Computed values

Crystal	Space group	Case	Theory	Remark	Result
SnNbS4	P3m1	on the lattice of SnPtS4	r2SCAN+D3(BJ)	-	average nearest-neighbour interatomic distance 2.529 angstrom; mean distance d_avg of the 6 nearest atoms from the Nb site 2.513 angstrom
lithium hexafluoromanganate(IV)	P42/mnm	-2.4% biaxial strain in the (001) plane, other dimensions held	DFT-PBEsol	-	average nearest-neighbour interatomic distance 1.838 angstrom; minimum distance from F to its nearest neighbors 1.805 angstrom; first-shell F bond distance (max.) 2.015 angstrom
ordered Sn0.4375Si0.5625	P3m1	on the lattice of Ge7Si9	DFT-r2SCAN	-	average nearest-neighbour interatomic distance 2.355 angstrom; mean distance d_avg of the 4 nearest atoms from the Sn site 2.547 angstrom
ordered In0.75Ga0.25Te0.25Se0.75	P3m1	-3.6% uniaxial strain along [1-100], other dimensions held	PBE+D3(BJ)	-	average nearest-neighbour interatomic distance 2.623 angstrom; minimum distance from In to its nearest neighbors 2.609 angstrom; first-shell In bond distance (max.) 2.793 angstrom
berlinite (aluminum phosphate)	P3121	-2.4% biaxial strain in the (11-20) plane, other dimensions held	DFT-r2SCAN	doubtful	average nearest-neighbour interatomic distance 1.558 angstrom
Br2 La1 Zr1	-	two-dimensional (2D) nanosheet, +2.4% biaxial strain in its plane	DFT-PBE	-	average nearest-neighbour interatomic distance 2.945 angstrom; vertical distance between the top and bottom atoms 6.568 angstrom; minimum distance from Br to its nearest neighbors 2.836 angstrom; first-shell Br bond distance (max.) 3.054 angstrom
Ti6AlSiC4	P-6m2	+3% biaxial strain in the (0001) plane, other dimensions held	DFT-r2SCAN	-	average nearest-neighbour interatomic distance 2.254 angstrom; minimum distance from Si to its nearest neighbors 2.743 angstrom; first-shell Si bond distance (max.) 2.743 angstrom
AlInSeTe2	-	sheet, on the lattice of SbInSeTe2	DFT-PBEsol	-	average nearest-neighbour interatomic distance 2.808 angstrom; vertical distance between the top and bottom atoms 6.293 angstrom; mean distance d_avg of the 6 nearest atoms from the Al site 2.812 angstrom
Ba2 Mo1 O6 Ti1	P4/mmm	-3.6% uniaxial strain along [110], other dimensions held	DFT-PBEsol	-	average nearest-neighbour interatomic distance 2.118 angstrom; minimum distance from Ti to its nearest neighbors 1.959 angstrom; first-shell Ti bond distance (max.) 1.995 angstrom
Ti2NbVO8	Cm	+2% biaxial strain in the (001) plane, other dimensions held	DFT-PBEsol	-	average nearest-neighbour interatomic distance 1.883 angstrom; minimum distance from Ti to its nearest neighbors 1.849 angstrom; first-shell Ti bond distance (max.) 2.182 angstrom
Hf1 Nb1 Si4 Ti2	Pmm2	on the lattice of Ti2NbVSi4	DFT-PBE	-	average nearest-neighbour interatomic distance 2.548 angstrom; mean distance d_avg of the 12 nearest atoms from the Hf site 2.805 angstrom
zinc-blende Sn0.5Ge0.5	-	+0.75% shear strain between [110] and [001]	DFT-PBE	-	average nearest-neighbour interatomic distance 2.684 angstrom; minimum distance from Ge to its nearest neighbors 2.684 angstrom; first-shell Ge bond distance (max.) 2.690 angstrom
ordered Sn0.2Ge0.8S0.6Te0.4	R3m	-4.5% uniaxial strain along [1-100], other dimensions held	rev-vdW-DF2	-	average nearest-neighbour interatomic distance 2.655 angstrom; minimum distance from Te to its nearest neighbors 2.769 angstrom; first-shell Te bond distance (max.) 3.105 angstrom
Al1 Ga2 P3	P3m1	+2.4% shear strain between [11-20] and [1-100]	DFT-PBE	-	average nearest-neighbour interatomic distance 2.374 angstrom; minimum distance from Al to its nearest neighbors 2.372 angstrom; first-shell Al bond distance (max.) 2.390 angstrom
Cl1 H1 Li6 S2	C2	-	DFT-PBEsol	doubtful	average nearest-neighbour interatomic distance 2.127 angstrom
rock-salt zinc oxide	-	+1% biaxial strain in the (001) plane, other dimensions held	DFT-PBEsol	-	average nearest-neighbour interatomic distance 2.137 angstrom; minimum distance from O to its nearest neighbors 2.137 angstrom; first-shell O bond distance (max.) 2.158 angstrom
Ba1 Tl2	P63/mmc	+1.5% biaxial strain in the (0001) plane, other dimensions held	DFT-PBEsol	-	average nearest-neighbour interatomic distance 3.281 angstrom; minimum distance from Ba to its nearest neighbors 3.512 angstrom; first-shell Ba bond distance (max.) 4.150 angstrom
TaNbRu2	P4/mmm	+3% biaxial strain in the (100) plane, other dimensions held	DFT-PBEsol	-	average nearest-neighbour interatomic distance 2.745 angstrom; minimum distance from Nb to its nearest neighbors 2.891 angstrom; first-shell Nb bond distance (max.) 3.110 angstrom
Eu1 Se1 Sr1 Te1	R3m	-4.5% uniaxial strain along [0001], other dimensions held	DFT-PBE	-	average nearest-neighbour interatomic distance 3.116 angstrom; minimum distance from Sr to its nearest neighbors 3.125 angstrom; first-shell Sr bond distance (max.) 3.256 angstrom
S2 Sn1 Zn1	P-6m2	on the lattice of PbZnS2	rVV10	-	average nearest-neighbour interatomic distance 2.473 angstrom; mean distance d_avg of the 3 nearest atoms from the Sn site 2.667 angstrom
ordered W0.5Mo0.5O3	P21	+2.25% uniaxial strain along [100], other dimensions held	DFT-r2SCAN	-	average nearest-neighbour interatomic distance 1.779 angstrom; minimum distance from W to its nearest neighbors 1.759 angstrom; first-shell W bond distance (max.) 2.266 angstrom
Fe1 Hf1 Se1	F-43m	+2.4% uniaxial strain along [111], other dimensions held	DFT-PBEsol	-	average nearest-neighbour interatomic distance 2.492 angstrom; minimum distance from Se to its nearest neighbors 2.489 angstrom; first-shell Se bond distance (max.) 2.551 angstrom
ordered IrNiSi0.5Ge1.5	Pm	+3% biaxial strain in the (001) plane, other dimensions held	DFT-PBEsol	-	average nearest-neighbour interatomic distance 2.400 angstrom; minimum distance from Ge to its nearest neighbors 2.394 angstrom; first-shell Ge bond distance (max.) 2.951 angstrom
C1 N2 Ti2 Zr1	I4/mmm	-4.5% biaxial strain in the (110) plane, other dimensions held	DFT-r2SCAN	-	average nearest-neighbour interatomic distance 2.028 angstrom; minimum distance from Zr to its nearest neighbors 2.127 angstrom; first-shell Zr bond distance (max.) 2.227 angstrom